Calculated properties

r2SCAN+rVV10 run on freestanding (101)-oriented Hf0.5Zr0.5O2 thin film 8 cation layers thick, cut from the ferroelectric orthorhombic Pca2_1 phase, polar axis c, Hf and Zr in alternate planes, with 2 H2O taken up on each face and 1 × (H⁺ taken off on the positive face and H⁺ added on the negative face) per 37 Å² cell (remark: not checked against measurements) finished: cation interlayer relaxation Δd_1,2 vs. bulk (counted from the P+ surface) = -5.7 %, cation interlayer relaxation Δd_2,3 vs. bulk (counted from the P+ surface) = 3.3 %, cation interlayer relaxation Δd_3,4 vs. bulk (counted from the P+ surface) = -1.6 %, cation interlayer relaxation Δd_4,5 vs. bulk (counted from the P+ surface) = 0.6 %, cation interlayer relaxation Δd_5,6 vs. bulk (counted from the P+ surface) = -0.6 %, cation interlayer relaxation Δd_6,7 vs. bulk (counted from the P+ surface) = 0.6 %